Simulation summary

an As vacancy with added H near the interface of Al2O3 on cation-terminated In0.5Ga0.5As(001) (4.9 Å into the In0.5Ga0.5As from interface 1, the upper cation-terminated (001) face of In0.5Ga0.5As against Al2O3) was studied in HSE (remark: one site in one model; a metastable level; this method missed its lab check), where its (+1/0) charge transition level above the VBM of In0.5Ga0.5As equals 0.05 eV.